Simulation summary

GGA-PBEsol predicts that a neutral iron vacancy defect (VFe) in FePtNi2 (I4/mmm, tetragonal) (32 atoms per supercell, pure elements as reference) has a defect formation energy of 1.8 eV.
r²SCAN predicts that Ti substituting for Zr in Mg2ZrIr3 (P2/m) (1 in 8) has a lattice constant a of 4.467 Å, a lattice constant b of 6.274 Å, a lattice constant c of 7.043 Å, a mean distance from the doped site to its 14 nearest neighbours of 2.885 Å and a change in volume per atom of -0.842 %.
r²SCAN gives the (010) surface plane of PdCu4 (C2/m, monoclinic) (t_film = 3.7 Å) a mean distance to the nearest neighbour of 2.478 Å, a distance between the film's outermost nuclei of 1.933 Å and a shortest distance between two atoms of 2.460 Å.
SevenNet-l3i5 (machine-learned potential) gives MgLaNO (Pca21) an energy of formation of -2.0 eV/atom.
SG4 predicts that the (110) surface plane of Sc4ZrAg (P4/mmm, tetragonal) (t_film = 9.0 Å) has a density of states within about 0.2 eV of the Fermi level of 1.724 states/eV per atom.
LDA gives a neutral Se vacancy (site 3 of 4) in HfPt2S2Se4 (P3m1) (36-atom cell, from the pure elements) (remark: doubtful: it includes the strain energy of another functional's geometry) a defect formation energy of 2.0 eV.
r²SCAN predicts that an aluminum-for-germanium substitution (Al_Ge) in GeCr2VSe6 (R3, rhombohedral) (site fraction 1/4) has a substitution energy of -2.1 eV.
r²SCAN predicts that Na substituting for Pb (site 1 of 4) in Pb4Sn2Se5Te (P3m1) (1 in 12) has a lattice constant a of 4.349 Å, a lattice constant c of 21.44 Å, a mean distance from the doped site to its 6 nearest neighbours of 3.137 Å and a change in volume per atom of -1.916 %.
r²SCAN predicts that a neutral antimony antisite on the palladium site (SbPd) (next to 3 Mg, 7 Pd and 2 Sb) in MgPd4Sb (C2/m, monoclinic) (36 atoms per supercell, pure elements as reference) (remark: doubtful: it includes the strain energy of another functional's geometry) has a defect formation energy of 0.8 eV.
GGA-PBEsol gives the (001) surface plane of NiAu (P4/nmm, tetragonal) (t_film = 20.8 Å) a mean distance to the nearest neighbour of 2.508 Å, a distance between the film's outermost nuclei of 18.54 Å and a shortest distance between two atoms of 2.376 Å.
HSE06+D3(BJ) gives a tantalum-for-arsenic substitution (TaAs) (6-fold site) in monoclinic arsenic telluride (site fraction 1/12) (remark: doubtful) a calculated widest gap near the Fermi level of 0.410 eV and a calculated gap between filled and empty levels of 0.410 eV. When undoped As2Te3 (monoclinic, C2/m) is measured, the band gap is 1.0 eV (0 K).
r²SCAN predicts that a neutral phosphorus vacancy defect (VP) (site 2 of 2) in In4NP3 (Amm2, orthorhombic) (32 atoms/cell) has a mean outward shift of the defect site's first shell of neighbours of -0.221 Å and a largest shift of a host atom of 0.439 Å.
r2SCAN+SOC gives the (101) surface of PtCu2 (I41/amd) (10.9 Å film) a density of states within about 0.2 eV of the Fermi level of 0.538 states/eV per atom.
HISS gives Ru substituting for Rh in Ir2RhGa4 (I4/mmm) (1 in 4) a density of states within about 0.4 eV of the Fermi level of 0.283 states/eV per atom.
r²SCAN gives TiVN (P3m1, trigonal) an elastic Debye temperature of 708.2 K.
r²SCAN gives Ca3Sn (P6_3/m, hexagonal) an energy of formation of -0.5 eV/atom.
HSE gives Sc3NiZn2 (Cmmm, orthorhombic) (remark: doubtful: it includes the strain energy of another functional's geometry) an energy of formation of -0.4 eV/atom.
vdW-DF-C09 gives the (100) surface plane of SrMnIrP2 (I-4m2, tetragonal) (t_film = 7.9 Å) (remark: doubtful: it includes the strain energy of another functional's geometry) a surface energy of 1.8 J/m2.
HSE predicts that a zinc-for-thallium substitution (ZnTl) in thallium monotelluride (C2/c, monoclinic) (site fraction 1/16) (remark: doubtful: it includes the strain energy of another functional's geometry) has a substitution energy of -0.2 eV.
AM05 gives Ni2In3 (P-3m1, trigonal) a density of states within about 0.4 eV of the Fermi level of 0.354 states/eV per atom.
GGA-PBEsol gives neutral interstitial arsenic (As_i) in Hf3ZrSb2As2 (P3m1, trigonal) (32 atoms/cell) a density of states within about 0.4 eV of the Fermi level of 0.372 states/eV per atom.
LDA gives a (010)-oriented slab of La2AgSi (thickness ≈ 9 Å, indices referred to the ordered cell, Au substituted for the outermost Ag) a density of states within about 0.2 eV of the Fermi level of 1.067 states/eV per atom.
GGA-PBEsol gives Cs3RbK2Sb2 (P3m1) a shear modulus (Hill average) of 6.19 GPa, a Young's modulus (Hill average) of 15.69 GPa, an elastic constant C11 of 21.24 GPa, an elastic constant C12 of 8.46 GPa and an elastic constant C13 of 4.97 GPa.
PET-OMAD-S (machine-learned potential) predicts that As substituting for Te (site 2 of 3) in HfZrSeTe3 (Cm) (1 in 18) (remark: doubtful: it includes the strain energy of another functional's geometry) has a substitution energy of 0.7 eV.